r²SCAN predicts that CdSe$_{3}$TeZn$_{3}$ in Cm has a mean interatomic distance between zinc and its 4 nearest neighbouring atoms of 2.521 Å.